DFT results

When Hf-doped zinc-blende GaN (12.5% of cation sites) with 4.17% compensating cation vacancies (fully relaxed, single Ga40Hf6N48 SQS) is calculated with HSE06 on r2SCAN+rVV10 geometries (remark: not checked against measurements), the energy relative to the wurtzite phase is 53.0 meV per formula unit.

We ran DFT-HSE06 on a Rh_Hf center in monoclinic HfO2 (P21/c) (total spin moment of 2 μB in the +1 charge state and 1 μB in the 0 charge state) (remark: the spin is unsure) and found that its mass-weighted displacement ΔQ between the charge states (+1/0) is 2.34 amu^½ Å and its largest displacement of an atom between the charge states (+1/0) is 0.15 Å.

We ran DFT-PBEsol on an ordered alloy with Y on 1 of 6 Al sites in AlN (P63mc) (wurtzite-type, uncharged Al5YN6 cell in space group P31m, under pure shear stress along [-12-10] on (10-10), remaining stresses relaxed) (remark: not checked against measurements; earlier instabilities weren't tested) and found that its ideal shear strength (first peak of the true stress) is 12.9 GPa, its engineering shear strain at the peak stress is 24.5 % and its change in the ideal shear strength from the pure host's is -22.9 %.

We ran HISS on a Mo_i center in 4H-SiC (total spin moment of 2 μB in the +2 charge state and 1 μB in the +1 charge state) (remark: the spin is unsure) and found that its mass-weighted displacement ΔQ between the charge states (+2/+1) is 0.65 amu^½ Å and its largest displacement of an atom between the charge states (+2/+1) is 0.05 Å.

When InGaZnO4 (amorphous, OH-terminated, rearranged) with F substituted for OH at an areal density of 0.9 nm⁻² (surface unit cell of 1.16 nm²) is calculated with HSE06//r2SCAN+rVV10 (remark: one patch of a glass that a learned potential made), the shift of the vacuum level from the unmodified surface (against the potential deep in the slab) is 0.06 eV.

We ran r2SCAN-D4/SMD//B3LYP-D4 on the formation of SiH2F2 and GeH4 from HF and SiH2F(GeH3) in aqueous solution (undissociated species, c = 1 mol/L, pure H2O as implicit solvent only) (remark: checked against only a few measurements; the continuum hydrates HF too weakly) and found that its Gibbs energy of reaction at 25 °C is -129.2 kJ/mol.

When diffusion of the Al vacancy along the coincidence interface of Al3Sc(111) with O-terminated α-quartz SiO2(0001) (3:4 coincidence cell, rotation angle 30°, SiO2 strained by 1.7% and 1.7%) is calculated with DFT-PBEsol (remark: the same calculation in r2SCAN missed its lab check; an idealized interface; a lower structure may exist), the migration barrier (along [10-1]) is 1.57 eV, the migration barrier (along [-12-1]) is 1.57 eV, the migration barrier in the easiest direction minus the bulk's is 0.58 eV and the migration barrier in the easiest direction minus the bulk's, plus the segregation energy is -1.09 eV.

We ran DFT-HSE06 on DB_Si (Ge2O back-bond configuration) near the Si0.75Ge0.25(001)/SiO2/HfO2 interface (Si0.75Ge0.25 at the in-plane lattice constant of Si) (0.4 Å into the Si0.75Ge0.25 from interface 4, the lower (001) face of Si0.75Ge0.25 against SiO2, total charge 0, reaction: among the atoms of Si-H + HCl, a step that breaks Si-H, O-H and Hf-Cl and forms Si-Cl and H-H) (remark: one path at one site in one model; not checked against measurements) and found that its energy of the initial state relative to the neutral passivated site alone and HCl in the gas is -1.42 eV and its reaction energy from separated reactants to separated products is -0.69 eV.

When gaseous BBr3(CO) (name: tribromo(carbonyl)boron) is calculated with binary-encounter-Bethe (BEB) theory on Hartree-Fock orbitals with an ωB97M-V threshold (remark: not checked against measurements), the total electron-impact ionization cross section at 12 eV is 0.516 Å², the total electron-impact ionization cross section at 15 eV is 2.81 Å², the total electron-impact ionization cross section at 20 eV is 6.54 Å², the total electron-impact ionization cross section at 30 eV is 11.3 Å², the total electron-impact ionization cross section at 50 eV is 15.0 Å² and the total electron-impact ionization cross section at 70 eV is 15.5 Å².

We ran DFT-r2SCAN on an O vacancy in a stack of monoclinic HfO2(010) between Pt(111) electrodes (2.1 Å from the electrode's outer plane at interface 1, at a site bonded to 2 Hf + 1 Pt, 9.4×10¹³ per cm²) (remark: one site in one model; not checked against measurements) and found that its formation energy at the electrode's Fermi level (against O2 molecules) is 2.54 eV, its scavenging energy to move this site's O into the electrode (negative if favourable) (between the electrode's inner atoms) is 3.63 eV and its energy to move this site's O to the nearer interface (negative if favourable) is 0.02 eV.

We ran r2SCAN+rVV10 on a 5-layer stack of MoS2 in AbA CaC BcB CaC AcA stacking (stacking listed bottom to top, anions in uppercase) (remark: not checked against measurements) and found that its calculated band gap is 1.09 eV.

When a surface Co atom (bonded to 7 Si, and to C of the adsorbate; 1.2 Å below the adsorbate-free surface's top heavy atom) beside intact adsorbed W(CO)6 on adsorbate-free CoSi2(111) cut to expose an intact Si-Co-Si sandwich layer (0.91 nm⁻² coverage) is calculated with RPBE ΔSCF on r2SCAN+rVV10 geometries (remark: its lab check passed, but had no case like this; partly dissociated, with a bond stretched by over 18%; its calibration, in a metal, may not carry over; at best metastable, as a reacted form is lower), the core-level Co 2p3/2 binding energy (from the Fermi level, calibrated to one measured line) is 778.63 eV.

When the jump of one host Si atom into a neighboring Si vacancy in Ni2Si (Pnma) (d = 3.11 Å, Δ(x, y, z) = (-0.5, 0, 0.27) in fractional coordinates) is calculated with DFT-PBEsol (remark: not checked against measurements; may depend on the cell's size), the energy barrier is 2.20 eV.

We ran r2SCAN+rVV10 on a two-dimensional GeSe monolayer with the SnS-type lattice (biaxial strain of -4%, optimized from a polar starting geometry) (remark: not checked against measurements) and found that its shortest Ge-Se distance (Ge with 5 neighbors) is 2.52 Å and its longest Ge-Se distance (Ge with 5 neighbors) is 3.23 Å.

We ran detailed balance with unit sticking on optB88-vdW//rev-vdW-DF2 on WOBr3/W(110) (remark: the same calculation in rev-vdW-DF2 missed its lab check on binding energies; a bond is so stretched that an adsorbate may be little more than its pieces; some starts fell apart, so it may be short-lived) and found that its log10 of the desorption rate constant in s⁻¹ (200 °C) is -35.3, its log10 of the desorption rate constant in s⁻¹ (300 °C) is -25.8 and its log10 of the desorption rate constant in s⁻¹ (400 °C) is -19.2.

We ran RPBE + Boltzmann transport on NbPd2 (Immm) (remark: the same calculation in r2SCAN missed its lab check) and found that its electron mean free path at 295 K, as ρλ over the phonon-limited resistivity (along a) is 5.64 nm, its electron mean free path at 295 K, as ρλ over the phonon-limited resistivity (along b) is 7.08 nm, its electron mean free path at 295 K, as ρλ over the phonon-limited resistivity (along c) is 7.05 nm, its current-weighted electron mean free path at 295 K (along a) is 7.04 nm, its current-weighted electron mean free path at 295 K (along b) is 7.55 nm and its current-weighted electron mean free path at 295 K (along c) is 8.12 nm.

When ZrO2:Ga (6.25 cat%) in the monoclinic P21/c phase with compensating V_O on 1.56% of sites (0% biaxial strain relative to the polar phase's (001) plane, lowest-energy orientation for this phase, one Zr30Ga2O63 SQS cell) is calculated with r2SCAN+rVV10, the effective coordination number of Ga is 5.2, the mean bond length of Ga is 1.990 Å, the effective coordination number of Zr is 6.6, the mean bond length of Zr is 2.135 Å, the effective coordination number of O is 3.4 and the mean bond length of O is 2.127 Å.

We ran rev-vdW-DF2 on the band of the Si-Si stretch of SiH2 bonded to C and Si (mixed with the motion of the slab's own bonds; one mode per cell) at the reacting site after the step SiH3CH3(g) → SiH2CH3* + H* (at the two atoms of one dimer (bare Si and bare Si)) on clean, 2×1-reconstructed (001) face of silicon (2.4 nm² supercell) (remark: the product may have lower forms) and found that its mean length of the stretching bonds is 2.347 Å.

When Ta_Ru at the Σ5(310)[001] STGB in RuAl (CsCl structure) (1.18 solute atoms/nm²) is calculated with LAK + Landauer transport (remark: the same calculation in r2SCAN missed its lab check on pure metals' clean boundaries; may not be converged), the specific resistance added to the clean boundary's is 0.1 fΩ m², the specific resistance is 2.67 fΩ m², the mean electron reflection probability is 77.6 % and the Landauer conductance per area is 0.2909 ×10¹⁵ S/m².

When AlH(N(CH3)2)2(ad) on the (110) face of RhAl ending in a mixed Al–Rh layer is calculated with optB88-vdW//rev-vdW-DF2 (remark: the same calculation in rev-vdW-DF2 missed its lab check on binding energies), the harmonic free energy of adsorption at 10 Pa (200 °C) is -1.80 eV, the harmonic free energy of adsorption at 10 Pa (300 °C) is -1.49 eV and the harmonic free energy of adsorption at 10 Pa (400 °C) is -1.18 eV.

We ran r2SCAN on r2SCAN+rVV10 geometries on reacted Sn(NMe2)4 (split into C6H20N3Sn (with H2 from the slab, with no bond to the surface) and C2H7N (with H from the slab, with no bond to the surface)) on TiN(111), with a full layer of O in the places of the next N, and H on one O in three (coverage 1.08 per nm²) (remark: an idealized termination; other products may be lower) and found that its work function with the adsorbate is 3.44 eV.

We ran RPBE on rescaled r2SCAN geometries on a free-standing 1.71 nm thick (0001) film of Ru (P63/mmc) (thickness: 8 atomic layers, top-side adsorbate: ordered H at 7.9 atoms/nm², temperature: 300 K, transport direction: [11-20]) (remark: not checked against measurements) and found that its ballistic conductance per width is 30.3 G₀/nm, its ballistic conductance per cross-sectional area is 1.36 ×10¹⁵ S/m², its ratio to the bulk's ballistic conductance per area is 0.949, its ratio to the bulk's conductivity (at the same constant relaxation time) is 0.742 and its ratio to the clean film's ballistic conductance (along the same crystal direction) is 0.914.

When Ti2InC (P63/mmc) is calculated with DFT-PBEsol (remark: not checked against measurements), the product ρλ of resistivity and mean free path (constant mean free path, along a) is 14.4 ×10⁻¹⁶ Ω m², the product ρλ of resistivity and mean free path (constant mean free path, along c) is 73.1 ×10⁻¹⁶ Ω m² and the product ρλ of resistivity and mean free path (constant mean free path, averaged over directions) is 19.7 ×10⁻¹⁶ Ω m².

When an In atom (bonded to 6 O; 3.35 Å from the defect) at an O vacancy (charge +2; the missing O was bonded to 2 In and 1 Zn; nearest metals In at 2.1 Å, Zn at 2.2 Å, In at 2.6 Å, In at 3.3 Å and In at 3.4 Å) in amorphous InGaZnO_x (In/Ga/Zn molar ratio 10/1/1) is calculated with DFT-r2SCAN (remark: not checked against measurements; a learned potential made the glass; without the cell's charged background, about 0.2 eV higher per unit of positive charge; with the core hole its sign may differ), the initial-state In 1s binding-energy shift (relative to its element's mean in the defect-free film) is -0.20 eV and the initial-state In 1s binding-energy shift (relative to the same atom without the defect) is 0.13 eV.

When two H trapped at one O vacancy in amorphous In–Ga–Zn–O with an In:Ga:Zn cation ratio of 1:4:1 (over 8 sampled electron-trap-capable sites, EC − EF = 0 eV) is calculated with DD-PBE0 (remark: a learned potential made the glass; not checked against measurements), the share of sites whose stable charge is 0 is 88 % and the share of sites whose stable charge is +2 is 12 %.

When gaseous V(OH)2 (name: dihydroxovanadium) is calculated with CCSD(T)//ωB97X-D3(BJ) (remark: not checked against measurements; a ground state's spin is unsure), the adiabatic electron affinity is 0.22 eV and the anion vertical detachment energy is 0.21 eV.

When a single interstitial La atom in a-Si3N4 (charge state +1, ground-state site in each structural model, averaged over models) is calculated with DFT-r2SCAN (remark: a learned potential made the glass; the guest binds to a flaw of the glass in some cells), the Bader charge of La is 2.07 e and the net spin moment is 0 μB.

We ran HSE06 on r2SCAN geometries on an O atom (bonded to 1 Ga and 2 Zn; 3.39 Å from the defect) at interstitial H (charge -1; as H on metal; nearest metals Ga at 1.6 Å, Zn at 2.0 Å, Zn at 2.8 Å, Zn at 2.9 Å and Zn at 3.1 Å) in amorphous gallium zinc oxide with an atomic Ga:Zn ratio of 1:5 (remark: such values missed their lab check; a learned potential made the glass; usually not the lowest form at this charge; includes a lasting rearrangement of the glass) and found that its quadrupole coupling C_Q of ¹⁷O is 5.15 MHz.

When an In atom (bonded to 6 O; 3.00 Å from the defect) at interstitial H (charge -1; as a hydroxyl; nearest metals In at 2.3 Å, Zn at 2.5 Å, In at 2.6 Å, Zn at 2.8 Å and In at 2.9 Å) in amorphous In-Ga-Zn oxide (In:Ga:Zn = 4:2:3) is calculated with LAK on r2SCAN geometries (remark: such values missed their lab check, which had only other elements; a learned potential made the glass; metals trap two of the electrons, and in HSE06 such forms are almost never as stable as charge +1; includes a lasting rearrangement of the glass; the sign means little, as η is near 1), the quadrupole coupling C_Q of ¹¹⁵In is 167 MHz.

We ran r2SCAN-D4//PBE0-D3(BJ) on the gas-phase reaction ZrCl4(PMe3) → ZrCl4 + PMe3 (remark: not checked against measurements) and found that its bond dissociation enthalpy at 298 K is 96.2 kJ/mol.

We ran RPBE//rev-vdW-DF2 on the (101) surface of Al3Ta (I4/mmm) (outer planes as cut: Al/Al/Ta/Al at depths of 0.0/0.9/1.8/2.6 Å, axes: 3.8 × 3.8 × 8.6 Å) (remark: not checked against measurements) and found that its work function is 3.75 eV. In experiments on Al3Ta (phase not stated), the work function is 3 eV (1500 K, approximate).

When the reaction Si-C + H2 → Si-H + H-C of one molecule with one Si-C bond in amorphous SiOCN with 11% H (modelled as Si40O40N18C10H14) (at one 1.98 Å bond picked for a low product, with the attacked Si bonded to 3 O and 1 C, and the leaving C to 2 H and 2 Si at angles of 101°, 102° and 140° to the bond) is calculated with PBE0-D3(BJ) on r2SCAN+rVV10 geometries (remark: barely checked against measurements; the glass is a bond-switching model; other bonds change too; probably about 0.2 eV too low, to judge by coupled cluster on molecules), the transition-state energy (relative to the free gas and the empty glass) is 1.95 eV and the activation barrier (from the molecule's lowest state beside the bond) is 2.12 eV.